First-principles data

compound	space group	system	method	remark	E<sub>surf</sub> [J m⁻²]
AlGaNiO<sub>4</sub> (211)	Imma	-	r2SCAN meta-GGA	may be polar	1.80
W<sub>8</sub>RuSn<sub>7</sub>O<sub>32</sub> (001)	C2	-	r2SCAN meta-GGA	-	0.48
NbW2B4	Immm	(017) surface	r2SCAN meta-GGA	-	2.71
ordered W<sub>0.8</sub>Mo<sub>0.2</sub> (210)	I4/m	-	r2SCAN meta-GGA	-	3.63
InAg<sub>5</sub>Ca (100)	Pnma	-	r2SCAN meta-GGA	-	0.91
Zr<sub>5</sub>Sb<sub>3</sub>S (0001)	P6<sub>3</sub>/mcm	-	r2SCAN meta-GGA	-	1.16
NiAsO<sub>3</sub> (11-1)	P1	-	r2SCAN+U	may be polar	0.92
Mg<sub>6</sub>LaGe<sub>2</sub> (11-20)	P-3m1	-	r2SCAN meta-GGA	-	0.60
TaMnPt2	I4/mmm	(112) surface	r2SCAN meta-GGA	-	2.05
Zn<sub>9</sub>Au<sub>2</sub>Na (110)	I4<sub>1</sub>/amd	-	r2SCAN meta-GGA	-	0.82
Co2PtNb4Se12	C2/m	(40-3) surface, no spin	r2SCAN+rVV10	-	0.28
Ga<sub>4</sub>Ag<sub>4</sub>Hf<sub>3</sub> (010)	Immm	-	r2SCAN meta-GGA	-	1.22
Pt<sub>4</sub>GdCa (331)	F-43m	-	r2SCAN meta-GGA	-	1.51
BaB<sub>4</sub>S<sub>7</sub> (010)	Pmn2<sub>1</sub>	-	r2SCAN meta-GGA	-	0.40
Cu2SiSe3	Cc	(010) surface	r2SCAN meta-GGA	-	0.39
V<sub>2</sub>SrO<sub>5</sub> (111)	Pmmn	-	r2SCAN meta-GGA	-	0.84
low-temperature tetragonal NiLa<sub>2</sub>O<sub>4</sub> (111)	-	-	r2SCAN meta-GGA	-	1.06
CuPbAsS<sub>3</sub> (001)	Pmn2<sub>1</sub>	-	r2SCAN+rVV10	may be polar	0.64
ZrN (20-21)	P6<sub>3</sub>/mmc	-	r2SCAN meta-GGA	-	2.17
Sc3Pt5	P-62m	(21-31) surface	r2SCAN meta-GGA	-	1.62
ZrGe<sub>2</sub>O<sub>6</sub> (311)	Pbcn	-	r2SCAN+rVV10	may be polar	1.81
cubic TiSrO<sub>3</sub> (211)	Pm-3m	-	r2SCAN+rVV10	-	1.47
RhSi<sub>29</sub>N<sub>40</sub> (10-1)	Pm	-	r2SCAN meta-GGA	may be polar	2.41
Cr<sub>3</sub>Nb<sub>3</sub>N (111)	Fd-3m	-	r2SCAN+rVV10	-	2.70
SnHgRb<sub>2</sub>Te<sub>4</sub> (110)	I-42m	-	r2SCAN+rVV10	may be polar	0.63
Co<sub>4</sub>Mn<sub>3</sub>Ge (001)	I4/mmm	-	r2SCAN meta-GGA	-	2.00
In<sub>4</sub>Sb<sub>3</sub>Se (211)	I-42m	-	r2SCAN+rVV10	-	0.41
Ag26MgF27	Fm-3m	(111) surface	r2SCAN meta-GGA	perhaps lowered by a distortion	0.53
Sc3TeS	P21/m	(20-3) surface	r2SCAN meta-GGA	-	0.90
Hf3Cd3O	Fd-3m	(331) surface	r2SCAN+rVV10	-	1.58
Sn<sub>6</sub>Co<sub>4</sub>Sm (100)	I-42m	-	r2SCAN+rVV10	-	1.23
Ni<sub>3</sub>MgC (110)	Pm-3m	without spin polarization	DFT (PBEsol)	-	2.20